DFT results

1. C14 Cr₂Ta, at 20 GPa: r2SCAN meta-GGA calculated band gap 0.0 eV
2. AuCrV₂ [No. 123]: MACE-MPA-0 (machine-learned potential) (remark: doubtful: it relaxed to a cell whose proportions differ from the given one's by over 8%) shear modulus (Hill average) 30.15 GPa, Young's modulus (Hill average) 84.77 GPa, elastic constant C11 213.1 GPa, elastic constant C12 110.9 GPa, elastic constant C13 132.7 GPa, elastic constant C33 174.4 GPa
3. WMoSe4, sheet, +2.4% biaxial strain in its plane: GFN1-xTB (tight binding) energy relative to the unstrained cell 11.95 meV/atom, mean in-plane stress, positive in tension 2.392 N/m
4. Al₂NP [No. 115], (110) in-plane biaxial strain of +1.6%: DFT (PBE) volume 15 Å³/atom